Calculated properties

1. orthorhombic Rb2AgCl (rubidium silver chloride) in Cmcm: DFT (r2SCAN) volume 39 Å³ per atom